Simulation summary

Compound	Space group	Case	Theory	Remark	Result
Y4SeS2	R-3m	Br substituting for S, 1 in 8	r2SCAN meta-GGA	-	DOS near EF (about ±0.4 eV) 0.564 states/eV per atom
Hf3AlC2 MAX phase	P63/mmc	-	r2SCAN+rVV10	-	DOS near EF (about ±0.4 eV) 0.229 states/eV per atom
Ca2Y4HfTiP8	C2/m	-	LAK	-	DOS near EF (about ±0.4 eV) 0.136 states/eV per atom
Ba2MgSbO6	Fm-3m	Bi substituting for Sb, 1 in 4	GGA-PBEsol	-	DOS near EF (about ±0.4 eV) 0.655 states/eV per atom
r-Al2Ti	-	Au on the Al site (Au_Al) (next to 8 Al and 4 Ti), 1 in 16	r2SCAN meta-GGA	-	DOS near EF (about ±0.4 eV) 0.429 states/eV per atom
intermetallic MgCrIn5	P4/mmm	Mn on the Cr site (Mn_Cr), 1 in 4	GGA-PBEsol	-	DOS near EF (about ±0.4 eV) 0.479 states/eV per atom; spin polarisation of the electronic states near the Fermi level 4.25 %; total spin magnetic moment of the cell 0.178 μ_B; largest single-site spin moment (m_max) 3.412 μ_B
intermetallic Ta8Rh2GaSn	P422	-	optPBE-vdW	-	DOS near EF (about ±0.4 eV) 0.896 states/eV per atom
yttrium germanide Y5Ge3	P6_3/mcm	neutral Xe interstitial defect (Xe_i), 32-atom cell	GGA-PBEsol	-	DOS near EF (about ±0.4 eV) 0.694 states/eV per atom
calcium nitride Ca2N	R-3m	neutral vacant N site (Va_N), 36-atom cell	DFT-LDA	-	DOS near EF (about ±0.4 eV) 0.365 states/eV per atom
intermetallic Ag14InSn	P4/mmm	-	DFT-LDA	-	DOS near EF (about ±0.4 eV) 0.287 states/eV per atom
Nb6PtAl	Pm-3	-	HSEsol	-	DOS near EF (about ±0.4 eV) 0.986 states/eV per atom
intermetallic Sc2Fe3Ir	P6_3/mmc	Mn on the Fe site (Mn_Fe), 1 in 18	r2SCAN meta-GGA	doubtful	DOS near EF (about ±0.4 eV) 0.871 states/eV per atom; spin polarisation of the electronic states near the Fermi level -3.35 %; total spin magnetic moment of the cell 4.053 μ_B; largest single-site spin moment (m_max) 3.327 μ_B
FeRh2Se4	P-1	-	GGA-PBEsol	-	DOS near EF (about ±0.4 eV) 0.632 states/eV per atom; largest single-site spin moment (m_max) 1.430 μ_B
intermetallic Nb3CoRh2	C2/m	-	r2SCAN meta-GGA	-	DOS near EF (about ±0.4 eV) 0.956 states/eV per atom; energy relative to the composition-weighted average of NbRh and NbCo in their P2/m forms 22.67 meV atom⁻¹
intermetallic WPt9In2	P4/mmm	-	HSE06 hybrid DFT	-	DOS near EF (about ±0.4 eV) 0.347 states/eV per atom
lanthanum iridium oxide LaIrO4	P2_1/c	Rh on the Ir site (Rh_Ir), 1 in 4	vdW-DF-cx	-	DOS near EF (about ±0.4 eV) 0.721 states/eV per atom; total spin magnetic moment of the cell 0.001 μ_B; largest single-site spin moment (m_max) 0.001 μ_B
intermetallic Co2Pt2NiAl5	Amm2	-	DFT-LDA	-	DOS near EF (about ±0.4 eV) 0.574 states/eV per atom; spin polarisation of the electronic states near the Fermi level -0.26 %; largest single-site spin moment (m_max) 0.049 μ_B
MgSc2Ni	P4/mmm	neutral Sc-on-Ni antisite, 32-atom cell	GGA-PBEsol	-	DOS near EF (about ±0.4 eV) 0.930 states/eV per atom
intermetallic Ca2MgZn4Al3	C222	Si on the Al site (Si_Al) (5-fold site), 1 in 9	HSE06 hybrid DFT	-	DOS near EF (about ±0.4 eV) 0.336 states/eV per atom
Ti5GeSi2	Ama2	Hf on the Ti site (Hf_Ti) (site 4 of 5), 1 in 20	HSE06 hybrid DFT	-	DOS near EF (about ±0.4 eV) 0.407 states/eV per atom
intermetallic Ca2MgNi2	C2/m	Zn on the Mg site (Zn_Mg), 1 in 7	vdW-DF3-opt2	-	DOS near EF (about ±0.4 eV) 0.491 states/eV per atom
intermetallic CoAuIn3	P3m1	neutral vacant Co site (Va_Co), 30-atom cell	HSE06 hybrid DFT	doubtful: the average over energy may be far from the value at the Fermi level itself, and can even change the other way	DOS near EF (about ±0.4 eV) 0.291 states/eV per atom
intermetallic HfNb2Mo8	C2/m	-	GGA-PBEsol	-	DOS near EF (about ±0.4 eV) 0.590 states/eV per atom
intermetallic V6RuCo	Pm-3	Ni on the Co site (Ni_Co), 1 in 4	GGA-PBEsol	-	DOS near EF (about ±0.4 eV) 0.934 states/eV per atom